[r2SCAN+D3(BJ)] monoclinic CaP2N4 (Cc, no. 9), Sb-on-P substitution (site 2 of 2), 1 in 8: calculated max. energy gap near EF = 2.671 eV, calculated energy of the lowest unoccupied state relative to the highest occupied state = 2.671 eV
[DFT (PBEsol)] Li2Ta3N5 (C2/m), (110) surface, 7.7 Å film: E_vac − E_CBM = 3.17 eV
[r2SCAN meta-GGA] rhombohedral Ga4PdIr2Ba (R-3m, no. 166) (remark: doubtful): electronic density of states near the Fermi level (within about 0.4 eV) = 0.355 states/eV per atom
[r2SCAN meta-GGA] cubic NbRbCsI6 (F-43m, no. 216) (remark: doubtful: the cell and its end members may not have kept one structure): mixing energy relative to Cs2NbI6 and Rb2NbI6 in the Fm-3m structure = 0.625 meV per atom
[r2SCAN meta-GGA] orthorhombic Bi2Au3Mg8(010) surface (Cmmm, no. 65), 21.9 Å film: electronic density of states near the Fermi level (within about 0.2 eV) = 0.267 states/eV per atom
[optPBE-vdW] In3Ga2AsSb4 (C2), Cd substituting for Ga (site 2 of 2), 1 in 6: substitutional energy = 0.50 eV
[DFT-LDA] Sc2ZrCoCu2Al3 (Amm2): electronic density of states near the Fermi level (within about 0.2 eV) = 0.990 states/eV per atom
[DFT (PBEsol)] tetragonal BiAg5Mg4 (P4/mmm, no. 123): enthalpy of formation = -0.17 eV/atom
[DFT (PBEsol)] tetragonal AuRhFe2(100) surface (I4/mmm, no. 139), 7.6 Å film: work function = 4.86 eV
[r2SCAN meta-GGA] cubic AlN (aluminum nitride) (F-43m, no. 216): bulk modulus = 210 GPa; vs experimental value: AlN (wurtzite, P63mc): bulk modulus = 209.5 GPa (derived from measured elastic constants)
[r2SCAN meta-GGA] Hf5SnSb2 (C2/c), Ge substituting for Sn, 1 in 4: a-axis length = 12.34 angstrom, b = 10.99 angstrom, cell length c = 5.624 angstrom, mean distance between the dopant and its 10 nearest neighbours = 2.857 angstrom, relative change in volume per atom = -1.305 %
[N12] monoclinic Zn4PdPt(110) surface (C2/m, no. 12), 13.4 Å film: electronic density of states near the Fermi level (within about 0.2 eV) = 0.335 states/eV per atom
[DFT-LDA] orthorhombic InLa2Ge (Amm2, no. 38): calculated energy band gap = 0.00 eV
[DFT-LDA] monoclinic HfTlS2Cl(010) surface (P21/m, no. 11), 12.8 Å film: ionization potential (IP) = 5.79 eV
[HSEsol] hexagonal Al2Ti(10-10) surface (P63/mmc, no. 194), 13.2 Å film: calculated energy band gap = 0.00 eV
[r2SCAN meta-GGA] TiTa2HfSe8, sheet (remark: doubtful: the cell's symmetry or starting geometry may have kept it from a lower structure): electronic density of states near the Fermi level (within about 0.4 eV) = 0.395 states/eV per atom
[r2SCAN meta-GGA] K4H3F (I4/mmm), (100) surface, 11.0 Å film: γ_surf = 0.17 J/m^2
[PBEsol+DMFT] La2Co4Ge3As (P4mm): max. long-lived d moment (PM state) = 0.482 μ_B, largest instantaneous d-electron local moment = 1.455 μ_B
[HSE06 hybrid DFT] hexagonal AlCaAsO(11-20) surface (P63mc, no. 186), 7.8 Å film: E_vac − E_CBM = 2.19 eV
[DFT (PBEsol)] B2 CuPd, Ga-on-Pd substitution, 1 in 16: electronic density of states near the Fermi level (within about 0.4 eV) = 0.639 states/eV per atom
[DFT-LDA] BiSbSe3 (Pmn21), sheet, 1 layer (remark: doubtful): E_vac − E_CBM = 4.71 eV
[DFT (PBEsol)] triclinic GaInB2P4 (P1, no. 1): mass density = 4.193 g/cm³, ⟨dNN⟩ = 2.092 angstrom, mean P NN distance = 2.004 angstrom
[SevenNet-l3i5 (machine-learned potential)] monoclinic La6As2S (C2/m, no. 12) (remark: doubtful: it relaxed to a cell whose proportions differ from the given one's by over 8%): bulk modulus = 43 GPa
[r2SCAN meta-GGA] Ca2BN (C2/m): a-axis length = 12.90 angstrom, b = 3.571 angstrom, cell length c = 9.309 angstrom